DFT results

According to r2SCAN+rVV10 and r2SCAN, ScY2LaSe6 in R3 (remark: signs depend on the cell's orientation) has a piezoelectric strain coefficient (d11) of -4.5 pC/N, a piezoelectric strain coefficient (d14) of -0.5 pC/N, a piezoelectric strain coefficient (d15) of 2.5 pC/N, a piezoelectric strain coefficient (d22) of -0.9 pC/N, a piezoelectric strain coefficient (d31) of -0.4 pC/N and a piezoelectric strain coefficient (d33) of 3.1 pC/N.